Simulation summary

Within rev-vdW-DF2, the band of the bend of OH bonded to Si (2 modes per cell) at the reacting site after the step Hf-O-H* + GaMe3 → Hf-O-GaMe2* + CH4 (earlier: HfCl4 binds at O-H and loses Cl as HCl, then H2O replaces the grafted group's Cl with OH, releasing HCl (three times)) on (101)-oriented alpha-cristobalite SiO2 with 4.9 Q3 Si-OH surface sites per nm² (1.6 nm² cell) (remark: not checked against measurements; the product may have lower forms) is found to have an IR band intensity per simulation cell (electric field along the surface normal) of 160 km/mol.